Calculations on Fe3TeO6 (R-3) with PBE+U yield a volume per atom of 12.1 Å³ per atom.